Computed values

CaSc2ZrO6 (space group No. 146) by HSE06 hybrid DFT → theoretical minimum direct band gap 6.209 eV
WAg2Cu (space group No. 139) by HSEsol → D(E) averaged from about 0.2 eV below to about 0.2 eV above EF 0.519 states/eV per atom, average Fermi velocity 4.271 10⁵ m/s
CdHg2ZnS4 (space group No. 8) by DD-r2SCANH → theoretical Eg 1.49 eV
Sc2Ga (space group No. 139) by r2SCAN meta-GGA → resistivity–mean free path product in the basal plane 12.62 10⁻¹⁶ Ω m²